DFT results

MgAl2SiO6 [P-1, No. 2] by r²SCAN → crystal density 3.48 g/cm³, signed distance to the hull of all other phases (positive above) 18 meV atom⁻¹, cohesive energy of the solid 6.23 eV/atom
Ti8N [Fm-3m, No. 225] by r²SCAN (remark: the magnetic order is undecided) → maximum local magnetic moment 0.34 Bohr magnetons, magnetization 0.00 T, modulus of the electron spin polarization P(EF) 0.00 %, lowest energy among non-FM spin configurations, referenced to FM 0.0 meV per magnetic atom
Na3MoN3 (010) surface [Pc, No. 7] by r²SCAN → ionisation energy 2.90 eV
YMn2Ga2 [I4/mmm, No. 139] by r²SCAN → B0 79 GPa
Bi2NbO5 [P21/c, No. 14] by r²SCAN+rVV10 → ΔHf -1.94 eV/atom
Zr2TiN4 [I-42d, No. 122] by r²SCAN → crystal density 6.33 g/cm³, signed distance to the hull of all other phases (positive above) 148 meV atom⁻¹, cohesive energy of the solid 6.66 eV/atom
Fe2Co5Ga [P4/mmm, No. 123] by r²SCAN → maximum local magnetic moment 3.03 Bohr magnetons, magnetization 1.86 T, modulus of the electron spin polarization P(EF) 46 %, lowest energy among non-FM spin configurations, referenced to FM 182 meV per magnetic atom
Fe3As2 [P-6m2, No. 187] by r²SCAN+rVV10 → maximum local magnetic moment 2.80 Bohr magnetons, magnetization 1.25 T, modulus of the electron spin polarization P(EF) 40 %, lowest energy among non-FM spin configurations, referenced to FM 34.6 meV per magnetic atom
TiMoSi2 [P4/nmm, No. 129] by r²SCAN → net magnetization 0.00 μB/atom
alpha-bismuth telluride by r²SCAN+rVV10 → crystal density 7.59 g/cm³, signed distance to the hull of all other phases (positive above) -64 meV atom⁻¹, cohesive energy of the solid 2.79 eV/atom; vs experiment: density 7.7 g/cm³ (300 K), cohesive energy 2.34 eV per atom (heats of formation)
Na4CdOF4 [I4/mmm, No. 139] by r²SCAN → B0 72 GPa
Cu2CoScO5 [Pc, No. 7] by r²SCAN+U → crystal density 5.33 g/cm³, signed distance to the hull of all other phases (positive above) 68 meV atom⁻¹
CuSc3O6 [P2/c, No. 13] by r²SCAN → net magnetization 0.00 μB/atom
GaBS3 [R-3c], (10-14) surface by r²SCAN → ionisation energy 6.69 eV
Sc2Sn3Sb2S12 [C2/m, No. 12] by HSE06+D3 → volume per atom 24.0 Å³/atom
chalcopyrite copper gallium diselenide (110) surface by r²SCAN → ionisation energy 5.28 eV